{"compound": "Hf2ZrSnSe7S", "space_group": "#8", "method": "rev-vdW-DF2", "formation energy from the elements [eV per atom]": -1.09}
{"compound": "Ta4Rh5", "system": "film, in (100) orientation,, film thickness ~8 Å, {110}-oriented with respect to the parent cubic axes, Co in place of the outermost Rh", "method": "HSE06 hybrid DFT", "remark": "doubtful", "maximum spin magnetic moment on a single atom [μ_B]": 1.862}